orthorhombic SnZrO4 (No. 65) / HSE / net magnetic moment 0.00 μB per atom
orthorhombic Pb2Sr (No. 62) / r²SCAN / net magnetic moment 0.00 μB per atom
tetragonal GaIn8Ag3 (No. 139) / r²SCAN / net magnetic moment 0.00 μB per atom
cubic AgSi4As3 (No. 215) / r²SCAN / net magnetic moment 0.00 μB per atom
orthorhombic CuNa5Sb2 (No. 51) / HSE06+D3 / net magnetic moment 0.00 μB per atom
rhombohedral Mg3GeTe4 (No. 166) / r2SCAN+rVV10 / net magnetic moment 0.00 μB per atom
alpha-PbO (P4/nmm) / optB86b-vdW / net magnetic moment 0.00 μB per atom
orthorhombic ZrCs2O3 (No. 63) / r2SCAN+rVV10 / net magnetic moment 0.00 μB per atom
tetragonal ScGeSe (No. 129) / GGA-PBEsol / net magnetic moment 0.00 μB per atom
rhombohedral Tm3S2 (No. 166) / r²SCAN (remark: 4f moments left out) / net magnetic moment 0.16 μB per atom
orthorhombic Li2RbI2Br (No. 44) / r2SCAN+rVV10 / net magnetic moment 0.00 μB per atom
orthorhombic AlSi4C4N (No. 31) / r2SCAN+rVV10 / net magnetic moment 0.00 μB per atom